{"compound": "zinc-blende GaP", "system": "Ru(Ga) defect, net spin 1 μB at charge 0 and 2 μB at charge -1", "method": "r2SCAN", "remark": "the spin is unsure; this method missed its lab check", "transition level above valence band (0/-1) [eV]": 1.18, "transition level below conduction band (0/-1) [eV]": 0.66}
{"compound": "Ti adatom on freestanding monolayer 2H-MoS2 under 4% biaxial tensile strain", "method": "dielectric-dependent range-separated hybrid r²SCAN", "remark": "such values missed their lab check", "transition level above valence band (+2/+1) [eV]": 0.28, "transition level below conduction band (+2/+1) [eV]": 1.48, "transition level relative to the vacuum level (+2/+1) [eV]": -6.09, "transition level above valence band (+1/0) [eV]": 0.72, "transition level below conduction band (+1/0) [eV]": 1.03, "transition level relative to the vacuum level (+1/0) [eV]": -5.64}
{"compound": "Co on Mo's site in free-standing monolayer 2H-MoTe2", "method": "HSE06", "remark": "such values missed their lab check", "transition level above valence band (+2/+1) [eV]": -0.52, "transition level below conduction band (+2/+1) [eV]": 2.09, "transition level relative to the vacuum level (+2/+1) [eV]": -5.74, "transition level above valence band (+1/0) [eV]": 0.29, "transition level below conduction band (+1/0) [eV]": 1.28, "transition level relative to the vacuum level (+1/0) [eV]": -4.92}
{"compound": "N_O in low-density a-InGaZnO4 (5.24 g/cm³)", "system": "at an O site originally bonded to Ga at 1.82 Å, Zn at 1.90 Å, In at 2.11 Å", "method": "r2SCAN", "remark": "a learned potential made the glass; not checked against measurements, and a related check on crystals missed; one site in one model; includes a lasting rearrangement of the glass", "transition level above valence band (+1/-1) [eV]": 0.53}
{"compound": "wurtzite ZnO", "system": "V(Zn) defect, net spin 3 μB at charge +1 and 2 μB at charge 0", "method": "r2SCAN", "remark": "one charge would lose its carrier to a band; depends on the cell's size; this method missed its lab check", "transition level above valence band (+1/0) [eV]": -0.18, "transition level below conduction band (+1/0) [eV]": 1.44}
{"compound": "beta-Ga2O3", "space_group": "C2/m", "system": "interstitial N, net spin 1 μB at charge 0 and 0 μB at charge -1, in a metastable form at charge 0", "method": "r2SCAN", "remark": "this method missed its lab check", "transition level above valence band (0/-1) [eV]": 1.75, "transition level below conduction band (0/-1) [eV]": 1.28}
{"compound": "an adatom of H on free-standing monolayer WS2 (2H) under 2% biaxial tension", "method": "r²SCAN+rVV10", "remark": "such values missed their lab check", "transition level above valence band (0/-1) [eV]": 1.69, "transition level below conduction band (0/-1) [eV]": -0.22, "transition level relative to the vacuum level (0/-1) [eV]": -4.12}
{"compound": "CuAu-ordered Ga0.5Al0.5As", "system": "Ru(Al) defect, an ordered alloy", "method": "HSE06", "remark": "less sure for a partly filled d or f shell; a charge may not be stable", "transition level above valence band (-1/-2) [eV]": 1.70, "transition level below conduction band (-1/-2) [eV]": 0.15}
{"compound": "sinoite (Si2ON2)", "system": "Al(i) defect", "method": "DD-RSH-CAM", "remark": "a lower state may be missing; the host's gap may be too wide; this method missed its lab check", "transition level above valence band (+3/+2) [eV]": 2.68, "transition level below conduction band (+3/+2) [eV]": 5.43, "transition level above valence band (+2/+1) [eV]": 3.38, "transition level below conduction band (+2/+1) [eV]": 4.72, "transition level above valence band (-2/-3) [eV]": 7.07, "transition level below conduction band (-2/-3) [eV]": 1.04}
{"compound": "w-AlN", "system": "N(Al) defect, net spin 1 μB at charge +1 and 0 μB at charge 0", "method": "HISS", "remark": "this method missed its lab check", "transition level above valence band (+1/0) [eV]": 2.71, "transition level below conduction band (+1/0) [eV]": 3.91}
{"compound": "ferroelectric LiNbO3", "space_group": "R3c", "system": "Cl on O's site", "method": "DD-RSH-CAM", "remark": "this method missed its lab check", "transition level above valence band (+1/0) [eV]": 5.15, "transition level below conduction band (+1/0) [eV]": 1.14}
{"compound": "F substituting for S in free-standing monolayer 1T-PtS2", "method": "rev-vdW-DF2", "remark": "such values missed their lab check", "transition level above valence band (+1/0) [eV]": 0.73, "transition level below conduction band (+1/0) [eV]": 1.03, "transition level relative to the vacuum level (+1/0) [eV]": -5.83, "transition level above valence band (0/-1) [eV]": 1.74, "transition level below conduction band (0/-1) [eV]": 0.02, "transition level relative to the vacuum level (0/-1) [eV]": -4.82}
{"compound": "hafnon (HfSiO4)", "system": "Sb(Hf) defect", "method": "HSE06", "remark": "the host's gap may be too narrow; this method missed its lab check", "transition level above valence band (+1/-1) [eV]": 3.21, "transition level below conduction band (+1/-1) [eV]": 4.00}
{"compound": "Al7BN8", "space_group": "Cm, no. 8", "system": "H(N) defect, an ordered alloy, on the 2a site with 1 B + 3 Al neighbours at a mean 1.83 Å", "method": "r²SCAN with HSE06 band edges", "remark": "a charge may not be stable; the carriers may be the host's own; the host's gap may be too narrow", "transition level above valence band (-1/-2) [eV]": 4.95, "transition level below conduction band (-1/-2) [eV]": 0.14}
{"compound": "C", "space_group": "Fd-3m, no. 227", "system": "As(C)–N(C) center, in its lowest form at each charge", "method": "HSE06", "transition level above valence band (+1/0) [eV]": 2.91, "pressure coefficient of the transition level's height above the valence band (+1/0) [meV/GPa]": 0, "pressure coefficient of the transition level's depth below the conduction band (+1/0) [meV/GPa]": 6}
{"compound": "rutile SnO2", "space_group": "P42/mnm", "system": "Ga on Sn's site next to interstitial H, in its lowest form at each charge", "method": "HSEsol", "remark": "not checked against measurements", "transition level above valence band (+1/0) [eV]": 0.17, "pressure coefficient of the transition level's height above the valence band (+1/0) [meV/GPa]": -7, "pressure coefficient of the transition level's depth below the conduction band (+1/0) [meV/GPa]": 60}
{"compound": "Si-I", "system": "Sb(Si)–N(i) center, net spin 1 μB at charge +1 and 0 μB at charge 0", "method": "HISS", "remark": "this method missed its lab check", "transition level above valence band (+1/0) [eV]": 0.60, "transition level below conduction band (+1/0) [eV]": 0.82}
{"compound": "alpha-Al2O3", "space_group": "R-3c", "system": "N on O's site next to interstitial Cu, in its lowest form at each charge", "method": "DD-r²SCAN", "remark": "not checked against measurements", "transition level above valence band (+2/+1) [eV]": 2.60, "pressure coefficient of the transition level's height above the valence band (+2/+1) [meV/GPa]": -7, "pressure coefficient of the transition level's depth below the conduction band (+2/+1) [meV/GPa]": 57}
{"compound": "Zr substituting for Hf in free-standing monolayer 1T-HfS2", "method": "dielectric-dependent range-separated hybrid r²SCAN", "remark": "the defect holds the carrier little better than the perfect sheet does; such values missed their lab check", "transition level above valence band (+2/0) [eV]": 0.06, "transition level below conduction band (+2/0) [eV]": 2.99, "transition level relative to the vacuum level (+2/0) [eV]": -7.43}
{"compound": "α-GeTe", "system": "Co(Ge) defect", "method": "HSE06", "remark": "spin-orbit coupling matters here, and is left out; less sure for a partly filled d or f shell; this method missed its lab check", "transition level above valence band (0/-1) [eV]": 0.20, "transition level below conduction band (0/-1) [eV]": 0.53}
{"compound": "cubic Y2O3", "space_group": "Ia-3, no. 206", "system": "F(O)–H(i) center, in its lowest form at each charge", "method": "DD-r²SCAN", "remark": "not checked against measurements", "transition level above valence band (0/-1) [eV]": 6.09, "pressure coefficient of the transition level's height above the valence band (0/-1) [meV/GPa]": 14, "pressure coefficient of the transition level's depth below the conduction band (0/-1) [meV/GPa]": 15}
{"compound": "single K adatom on a freestanding 1T-SnS2 monolayer", "method": "r²SCAN+rVV10 + spin-orbit coupling", "remark": "a shallow level, mostly set by the cell's size; depends on the cell's size; such values missed their lab check", "transition level above valence band (+1/0) [eV]": 1.60, "transition level below conduction band (+1/0) [eV]": 0.35, "transition level relative to the vacuum level (+1/0) [eV]": -5.51}
{"compound": "C-for-P substitution in suspended monolayer black phosphorus", "method": "r²SCAN+rVV10 + spin-orbit coupling", "remark": "such values missed their lab check", "transition level above valence band (0/-1) [eV]": 0.76, "transition level below conduction band (0/-1) [eV]": 0.27, "transition level relative to the vacuum level (0/-1) [eV]": -4.43}
{"compound": "ordered Ge0.25Si0.75", "space_group": "P-4m2, no. 115", "system": "Fe(Ge) defect, an ordered alloy", "method": "G0W0 from r²SCAN + r²SCAN relaxation energies", "remark": "less sure for a partly filled d or f shell; not converged with the cell's size; not checked against measurements", "transition level above valence band (0/-1) [eV]": 0.89}
{"compound": "ferroelectric orthorhombic ZrO2", "system": "Pd(Zr) defect", "method": "G0W0 from r²SCAN + r²SCAN relaxation energies", "remark": "less sure for a partly filled d or f shell; a lower state may be missing; the carriers may be the host's own; a charge may not be stable; the host's gap may be too narrow; not converged with the cell's size; not checked against measurements", "transition level above valence band (+2/+1) [eV]": 0.24}
{"compound": "substitutional defect P_Te in an unsupported GaTe sheet one monolayer thick", "method": "dielectric-dependent range-separated hybrid r²SCAN", "remark": "such values missed their lab check", "transition level above valence band (0/-1) [eV]": 1.22, "transition level below conduction band (0/-1) [eV]": 1.61, "transition level relative to the vacuum level (0/-1) [eV]": -4.87}
{"compound": "HfO2", "space_group": "Pca21", "system": "Cr on Hf's site", "method": "r²SCAN with HSE06 band edges", "remark": "less sure for a partly filled d or f shell; the host's gap may be too narrow; this method missed its lab check", "transition level above valence band (-1/-2) [eV]": 4.48, "transition level below conduction band (-1/-2) [eV]": 1.61}
{"compound": "substitutional N at the Zr site in a freestanding β-ZrNCl monolayer", "method": "rev-vdW-DF2", "remark": "one charge is never the lowest in HSE06 (negative U); such values missed their lab check", "transition level above valence band (+1/0) [eV]": 1.20, "transition level below conduction band (+1/0) [eV]": 0.71, "transition level relative to the vacuum level (+1/0) [eV]": -5.68, "transition level above valence band (0/-1) [eV]": 0.69, "transition level below conduction band (0/-1) [eV]": 1.22, "transition level relative to the vacuum level (0/-1) [eV]": -6.19}
{"compound": "2H-WSe2", "space_group": "P63/mmc", "system": "C on W's site", "method": "DD-RSH-CAM", "remark": "a charge may not be stable", "transition level above valence band (+1/0) [eV]": 0.06, "transition level below conduction band (+1/0) [eV]": 1.45, "transition level above valence band (-1/-2) [eV]": 1.24, "transition level below conduction band (-1/-2) [eV]": 0.27}
{"compound": "cubic AlSb", "system": "Mo(Al) defect", "method": "r²SCAN+rVV10 with HSE06 band edges", "remark": "spin-orbit coupling matters here, and is left out; less sure for a partly filled d or f shell", "transition level above valence band (+1/0) [eV]": 0.82, "transition level below conduction band (+1/0) [eV]": 0.94, "transition level above valence band (0/-2) [eV]": 1.31, "transition level below conduction band (0/-2) [eV]": 0.45}
{"compound": "free-standing puckered SnS ML with Ge at one Sn site", "method": "r²SCAN+rVV10", "remark": "an unsure charge correction; such values missed their lab check", "transition level above valence band (+2/0) [eV]": -0.25, "transition level below conduction band (+2/0) [eV]": 2.12, "transition level relative to the vacuum level (+2/0) [eV]": -5.20}
{"compound": "h-BN", "space_group": "P63/mmc, no. 194", "system": "Br(N) defect", "method": "HSE06", "remark": "the host's gap may be too narrow", "transition level above valence band (+2/+1) [eV]": 2.05, "transition level below conduction band (+2/+1) [eV]": 3.47, "transition level above valence band (+1/0) [eV]": 2.33, "transition level below conduction band (+1/0) [eV]": 3.19, "transition level above valence band (0/-2) [eV]": 4.87, "transition level below conduction band (0/-2) [eV]": 0.65}